- GaAlLu₂O₆ (#146): PBE+D3 computed band gap 3.30 eV